Computed values

cubic ordered Ga0.25Al0.75N (space group P-43m), +1.5% biaxial (001) strain at constant perpendicular cell length | r2SCAN | energy relative to the unstrained cell 6.370 meV/atom | mean in-plane stress, positive in tension 6.497 GPa
In3AlP3As (space group Amm2), -2.4% biaxial strain in the (010) plane | CHGNet 0.3.0 (machine-learned potential) | energy relative to the unstrained cell 3.467 meV/atom | mean in-plane stress, positive in tension -0.993 GPa
rhombohedral Li3NbS3Te (space group R3m), biaxially strained by +1% in the (0001) plane | PBEsol | energy relative to the unstrained cell 0.270 meV/atom | mean in-plane stress, positive in tension 0.152 GPa
rhombohedral ordered Mg0.4Cd0.6Te (space group R3m), biaxially strained by -2% in the (10-10) plane | PET-OMat-S+D3(BJ) (machine-learned potential) | energy relative to the unstrained cell 4.397 meV/atom | mean in-plane stress, positive in tension -1.065 GPa
tetragonal BaSe2S (space group P-42_1m), -3% axial strain along [100] at fixed cross-section | r2SCAN | energy relative to the unstrained cell 4.439 meV/atom | uniaxial stress, positive in tension -1.749 GPa
tetragonal ordered Sr0.25Ca0.75S (space group P4/mmm), under uniaxial strain of +0.75% in the [110] direction | r2SCAN | energy relative to the unstrained cell 0.520 meV/atom | uniaxial stress, positive in tension 0.893 GPa
rhombohedral Cd4ZnS4Se (space group R3m), biaxially strained by +1.2% in the (0001) plane | r2SCAN | energy relative to the unstrained cell 2.283 meV/atom | mean in-plane stress, positive in tension 1.214 GPa
tetragonal SrMgAg5 (space group I-4m2), under uniaxial strain of +0.75% in the [001] direction | PET-OMAD-S (machine-learned potential) | energy relative to the unstrained cell 0.374 meV/atom | uniaxial stress, positive in tension 0.784 GPa